When a vacancy on the Al sublattice in rhombohedral perovskite AlLaO3 is calculated with HSE06, the metastable E(0/-1) - E_VBM is 1.16 eV, the metastable E_CBM - E(0/-1) is 4.30 eV, the metastable E(-1/-2) - E_VBM is 1.27 eV, the metastable E_CBM - E(-1/-2) is 4.20 eV, the metastable E(-2/-3) - E_VBM is 0.87 eV and the metastable E_CBM - E(-2/-3) is 4.59 eV.